Formula & Space group & System & Theory & Result \\
\hline
CuLa$_2$N$_2$ & I4/mmm & - & DFT (PBEsol) & bulk modulus 114 GPa \\
ordered Sn$_{0.5}$Ge$_{0.5}$S$_{0.25}$Se$_{0.75}$ & Pm & - & MS1 & calculated smallest direct gap 1.139 eV \\
CaRu$_2$GeAs & I4mm & ε$_{biax}$ = +1% in the (100) plane, all other strains zero & PET-OMat-S (machine-learned potential) & energy relative to the unstrained cell 2.584 meV/atom; mean in-plane stress, positive in tension 2.178 GPa \\
MgCu$_2$Ga & P4/mmm & strained +1.2% in shear between [100] and [001] & r2SCAN-L & density of states within about 0.2 eV of the Fermi level 0.275 states/eV per atom; mean Fermi velocity 10.64 10⁵ m/s; energy relative to the unstrained cell 0.607 meV/atom; shear stress 0.704 GPa \\